{"compound": "Ta3Rh5", "space_group": "Cmmm", "method": "TM", "ΔEf [eV per atom]": -0.51}